Calculated properties

Within r²SCAN+rVV10, an N atom (bonded to 2 C and Zr, and to Ta of the surface; N-C 1.47 Å, N-Zr 2.40 Å, N-surface Ta 2.31 Å; one of 2 alike) of intact adsorbed ZrCp(NMe2)3 on clean c-TaN(100) with a distorted structure (coverage 0.65 per nm²) (remark: the thin slab distorts; the surface is metastable, as it has a lower form) is found to have a z coordinate relative to the highest non-hydrogen atom of the slab without adsorbate of 1.8 Å. Within r²SCAN+rVV10, a Cl atom (bonded to Hf; Cl-Hf 2.35 Å) of intact adsorbed HfCl4 on bare diamond(100) with an (2×1) reconstruction of symmetric dimers (coverage 0.99 per nm²) (remark: a lower magnetic state wasn't used) is found to have a z coordinate relative to the highest non-hydrogen atom of the slab without adsorbate of 4.5 Å. Within r²SCAN+rVV10, a Hf atom (in HfI2; bonded to 2 I, and to 3 Si and 3 Ni of the surface) of reacted HfI4 (split into HfI2 (on Ni and Si), I (on Ni) and I (on Si)) on bare NiSi(010), in the setting Pnma, whose b is the shortest axis (coverage 0.89 per nm²) (remark: the thin slab distorts; the surface is metastable, as it has a lower form; other products may be lower) is found to have a z coordinate relative to the highest non-hydrogen atom of the slab without adsorbate of 1.2 Å. A C atom (bonded to N and 3 C; C-N 1.49 Å, C-C 1.53 to 1.54 Å) of intact adsorbed W(NtBu)2(NMe2)2 on bare TiSi₂ (001) substrate (C54 phase) (coverage 0.64 per nm²) was studied in r²SCAN+rVV10 (remark: the thin slab distorts; the surface is metastable, as it has a lower form; partly dissociated, with a bond stretched by over 18%; a bond of the surface opens), where its z coordinate relative to the highest non-hydrogen atom of the slab without adsorbate equals 3.3 Å.